Computed values

K2SeS in P63mc, +3% biaxial strain in the (0001) plane by revM06 => theoretical electronic band gap 3.91 eV
cubic BaSi₂, (111)-plane biaxial strain: -2% by HSE => theoretical electronic band gap 0.35 eV [expt.: unstrained BaSi2 (Pnma): band gap 1.3 eV]
Sr2TeCl2 in P-3m1 by HSE => theoretical electronic band gap 3.88 eV
Si2STe3 in Cm by SCAN+rVV10 => theoretical electronic band gap 0.93 eV
2H-CuAlO₂, -3% strain applied along the [11̄00] axis by DD-RSH-CAM => theoretical electronic band gap 4.25 eV
BaV₂PdO₈ in P3̄, +2% biaxial strain in (112̄0), no Poisson relaxation by GGA-PBEsol => theoretical electronic band gap 1.77 eV
Cu2GeSTeSe in P21, on the lattice of Cu2SnSTeSe by r²SCAN (remark: doubtful: the gap is so narrow that the bands may be crossed or inverted) => theoretical electronic band gap 0.14 eV
B1 ScN, (110)-plane biaxial strain: +1.5% by GGA-PBEsol => theoretical electronic band gap 0.00 eV [expt.: unstrained ScN (Fm-3m): band gap 0.9 eV]
GaAl₂Sb₃ in I4̄m2 by HSE => theoretical electronic band gap 1.40 eV
Y₆Zn₃AlGa₂ in Immm, +1.2% strain applied along the [001] axis by vdW-DF-cx => theoretical electronic band gap 0.00 eV
FrLuSe₂ in R3̄m, (101̄0)-plane biaxial strain: +0.8% by HSE => theoretical electronic band gap 2.60 eV
ordered InP₀.₅As₀.₅ in Pmn2₁ by MS-B86bl => theoretical electronic band gap 0.21 eV
Tl₂Ga₂S₃Te in P3m1, at a pressure of 1 GPa by HISS => theoretical electronic band gap 0.92 eV
InScAl2Sb4 in I-4 by HSE => theoretical electronic band gap 1.51 eV
Ba4Si2SeS7 in P1 by GGA-PBEsol => theoretical electronic band gap 2.69 eV
Ba₂ScO₃F in P4/nmm, -0.8% strain applied along the [001] axis by HSE => theoretical electronic band gap 5.06 eV
TaRhPt in P63/mmc by HSE => theoretical electronic band gap 0.00 eV
ordered Sr₀.₅Ca₀.₅S in P4/mmm, +3% biaxial strain in (001), no Poisson relaxation by r2SCANh => theoretical electronic band gap 3.55 eV
LiMgBO3 in P-1, on the lattice of LiCdBO3 by M06-2X => theoretical electronic band gap 8.56 eV
Hf₄AuGeN₂ in P6̄m2 by LDA => theoretical electronic band gap 0.00 eV
CdGa₂SiAs₄ in I4̄2m by HSE => theoretical electronic band gap 1.15 eV
Hf₂TiS₂Se₄ in P3m1, -4.5% biaxial strain in (0001), no Poisson relaxation by HSE06+D3(BJ) => theoretical electronic band gap 0.00 eV
InPS in P21/m by HSE => theoretical electronic band gap 0.00 eV
Nb2MoZn in P4/mmm by M06-SX => theoretical electronic band gap 0.00 eV
BaSrAg₂P₂ in P3̄m1 by r2SCANh => theoretical electronic band gap 0.84 eV
Ga₃AlP₂Sb₂ in P3m1, at the lattice parameters of Ga₃AlP₂As₂ by r2SCAN+rVV10 (remark: doubtful: the gap is so narrow that the bands may be crossed or inverted) => theoretical electronic band gap 0.10 eV
GaAlAsSb in P3m1, at a pressure of 2 GPa by LDA => theoretical electronic band gap 0.41 eV
Al₂GeSe in I4̄2d, (001)-plane biaxial strain: +1% by LDA => theoretical electronic band gap 1.17 eV
ZrPtSe₃Te in P3m1 by vdW-DF (remark: doubtful: the gap is so narrow that the bands may be crossed or inverted) => theoretical electronic band gap 0.11 eV
Au2CaSnSe2Te2 in C2 by HISS+SOC (remark: doubtful: the cells may differ in a second way, such as a distortion that only some of them made, so their differences needn't come from the stated change) => theoretical electronic band gap 2.08 eV
Cd₂HgZnSe₄ in Cm by r²SCAN => theoretical electronic band gap 0.62 eV
SrIn2O4 in Pnma by r²SCAN => theoretical electronic band gap 2.60 eV [expt.: band gap 3.6 eV (tunnel structure)]